{"formula": "α-cristobalite SiO2(101) with 4.9 single silanols per nm²", "case": "C atom (in C3H9O5Si; bonded to 3 H and O; one of 3 alike) of the adsorbed product of the step O-SiMe(OMe)2* + O3 → O-Si(OMe)2(OOOMe)* (earlier: SiMe(OMe)3 binds at O-H and loses OMe as MeOH), coverage 0.61 per nm²", "xc": "HSE06 ΔSCF on r²SCAN+rVV10 geometries", "remark": "its lab check passed, but had no case like this; the product may have lower forms", "C 1s BE (vs. E_vac of the adsorbate-free surface, one-point calibration to experiment) [eV]": 292.50}
{"formula": "amorphous In-Ga-Zn oxide (In:Ga:Zn = 1:3:2)", "case": "Ga atom (bonded to 4 O; 3.17 Å from the defect) at interstitial H (charge +1; as a hydroxyl; nearest metals Ga at 2.4 Å, In at 2.6 Å, Ga at 2.7 Å, Zn at 2.9 Å and Ga at 3.2 Å)", "xc": "LAK on r²SCAN geometries", "remark": "such values missed their lab check; a learned potential made the glass; the sign means little, as η is near 1", "⁷¹Ga quadrupole coupling constant (C_Q) [MHz]": -14.8}
{"formula": "V_O near the a-Al2O3/1L-MoS2 interface", "case": "4.4 Å from interface 1 in a-Al2O3, coordinated by 3 Al", "xc": "r²SCAN+rVV10", "remark": "one site in one model; shallow levels aren't counted; includes a wider rearrangement of the stack; a lower structure may be missing", "stable charge state across the band gap of monolayer MoS2 [e]": 2}
{"formula": "F-modified Al(110) (1.1 F nm⁻² added to the bare surface)", "case": "recoil ejection of F from the surface, 6.581 eV F recoil perpendicular to and away from the surface, outermost site, 1 F–Al surface bond, cell area 0.90 nm², 0 K, one run", "xc": "r²SCAN molecular dynamics", "remark": "the fragment may still share charge with the slab where its flight was stopped", "max. F restoring force [eV/Å]": 3.42, "F rise at F_max [angstrom]": 0.36, "ejection angle from the surface normal as the F clears the surface [degrees]": 0, "kinetic energy of the outgoing fluorine atom transverse to the surface normal as it comes free [eV]": 0.00, "slab KE as F clears the surface [eV]": 0.11, "largest slab-atom displacement at the moment the ejected F comes clear [angstrom]": 0.94}
{"formula": "monoclinic HfO2(-111) fluorinated to 18.3 F atoms/nm²", "case": "O atom (bonded to 2 O) of intact adsorbed O3, at a coverage of 0.76/nm²", "xc": "HSE06 ΔSCF on r²SCAN+rVV10 geometries", "remark": "not checked against measurements; the surface is metastable, as it has a lower form; less sure, as electrons probably drifted into a level that the hole pulls down; functionals disagree widely", "ΔE_B(O 1s) vs. gaseous O3 (O bonded to 2 O) [eV]": -1.50}
{"formula": "zinc-blende CdTe", "sg": "F-43m, No. 216", "case": "Ag(Cd)", "xc": "HSE", "remark": "spin-orbit coupling matters here, and is left out; may be too deep; less sure for a partly filled d or f shell", "E(0/−) - E_VBM [eV]": 0.22, "E_CBM - E(0/−) [eV]": 1.35, "experimental value": "CdTe (F-43m): defect level above the valence band 108 meV (for Ag, acceptor), defect level above the valence band 108 meV (for Ag, acceptor, substitutional, photoluminescence)"}
{"formula": "cubic Si", "sg": "Fd-3m, No. 227", "case": "Si-site Ag impurity at the Frank partial bounding an extrinsic stacking fault, Burgers vector 1/3⟨111⟩, line along ⟨110⟩, fault plane (111), core structure: 5/7 ring, with every atom fourfold, one defect per 15.4 Å of line", "xc": "r²SCAN", "remark": "not checked against measurements", "(+1/0) transition level above the bulk valence band maximum for the defect in bulk material [eV]": 0.08, "(0/-1) transition level above the bulk valence band maximum for the defect in bulk material [eV]": 0.55}
{"formula": "TiSi2(131) surface step SiF4(ad) → SiF3(ad) + F(ad) (Strukturbericht C54, Si/Ti-terminated, cell edges a < b < c)", "xc": "optB88-vdW//rev-vdW-DF2", "remark": "not checked against measurements", "energy change of the surface reaction, each species adsorbed on its own [eV]": -1.41}
{"formula": "Mo(110) with 0.5 ML O in threefold hollows, (2×1)", "case": "one impact of a neutral 25 eV Kr atom, incident along the normal, on a line that passes 0.97 Å from Mo 0.1 Å below the top and 1.70 Å from Mo at the top, slab at 0 K, depths below the host's highest atom, negative above it", "xc": "r²SCAN molecular dynamics", "remark": "one trajectory, not a mean", "rise in potential energy 1.3 fs into the simulation [eV]": -0.05, "rise in potential energy 9.8 fs into the simulation [eV]": -0.05, "rise in potential energy 18.4 fs into the simulation [eV]": 0.20, "rise in potential energy 27.1 fs into the simulation [eV]": 1.42, "rise in potential energy 36.3 fs into the simulation [eV]": 7.85, "rise in potential energy 40.7 fs into the simulation [eV]": 12.43}
{"formula": "interstitial H near the interface of Al2O3 on Al0.25Ga0.75N(0001)", "case": "4.8 Å into the amorphous Al2O3 from interface 1, the Ga face, (0001), of Al0.25Ga0.75N against Al2O3, bonded to 1 O at charge +1, bonded to 1 Al at charge -1", "xc": "HSE", "remark": "one site in one model; a metastable level; the H stays a proton, with its electrons on the stack's own atoms; this method missed its lab check; includes rebonding", "mass-weighted atomic displacement on charge capture or emission, ΔQ (0/-1) [amu^½ Å]": 9.0}
{"formula": "cubic ordered Ga0.25Al0.75P", "sg": "P-43m, No. 215", "case": "Cr(Al), chemically ordered alloy, elemental reservoirs (Δμ_i = 0 for all species)", "xc": "r²SCAN with HSE06 band edges", "remark": "not checked against measurements", "formation energy with the Fermi level at midgap [eV]": 1.97, "defect charge state q (E_F at midgap) [e]": 0.00}
{"formula": "cubic SrTiO3 (Pm-3m) doped with Mo on 12.5% of the Ti sites (2.1×10²¹ cm⁻³)", "case": "periodic dopants in charge state q = 0, undoped lattice parameters from r2SCAN, w/o SOC", "xc": "HSE06 on r²SCAN geometries", "remark": "not checked against measurements; its carriers are neither clearly free nor bound", "calculated second-lowest majority-spin impurity band in the forbidden gap, mean energy relative to the valence band edge [eV]": 2.61, "calculated second-lowest majority-spin gap impurity band minimum relative to the VBM [eV]": 2.13, "calculated top of the second-lowest majority-spin impurity band in the gap above the valence band edge [eV]": 2.83, "filling of the second-lowest majority-spin impurity band in the gap [%]": 96, "on-site Mo contribution to the second-lowest majority-channel impurity band in the forbidden gap [%]": 62, "fraction of the second-lowest majority-spin in-gap impurity band localized on the neighbors of Mo [%]": 16}
{"formula": "O3 adsorbed on Ru(0001) precovered with 5.9 Cl per nm²", "case": "1.02 nm² cell", "xc": "rev-vdW-DF2", "remark": "this method missed its lab check on clean surfaces; an adsorbed state may be short-lived; it may split as it lands", "E_ads (negative if bound) [eV]": -2.84}
{"formula": "bilayer of MoSiGeN4 (N-Ge-N-Mo-N-Si-N from the bottom) on WSi2N4 sliding from AbBcBbA BcCaCcB to AbBcBbA CaAbAaC stacking", "case": "stacking sequence read from the bottom up, capital letters denote anions, lattice-matched by strain", "xc": "optB86b-vdW", "remark": "not checked against measurements", "unit cell length a [angstrom]": 2.930, "electrostatic potential step change (top − bottom, in vacuum) [mV]": -222.6, "magnitude of ΔP_2D/2 on switching (out-of-plane dipole per unit area) [pC/m]": 0.986, "peak interlayer shear stress (out of AbBcBbA BcCaCcB stacking) [MPa]": 565}
{"formula": "Mg at the Σ5 (310)[001] symmetric tilt grain boundary in fcc Ir", "case": "one solute atom per 0.94 nm²", "xc": "GGA-PBEsol", "remark": "the same calculation in r2SCAN missed its lab check", "ΔE_seg for the most stable segregation site, bulk Ir substitutional reference (negative = attractive) [eV]": -0.71}
{"formula": "aqueous cleavage of the Si-O bond of SiF-O at a corner of the prism Si6O9, on the edge between its two triangles, whose other corners bear H (a cluster model of SiO2) by water", "case": "in neat water with 3 additional explicit waters, associative route", "xc": "r²SCAN-D4/SMD//B3LYP-D4", "remark": "this method missed its lab check", "Gibbs free energy barrier at 25 °C (largest rise from the reactants or any preceding minimum) [kJ mol⁻¹]": 56.7, "log10 of the pseudo-first-order Eyring rate constant per bond in s⁻¹ at 25 °C in pure water": 2.9}